- WN2 (Fd-3m), P dopant on a N site (PN), 1 in every 16 substituted: r2SCAN theoretical largest gap near EF 0.316 eV, theoretical electronic gap between occupied and empty levels 0.316 eV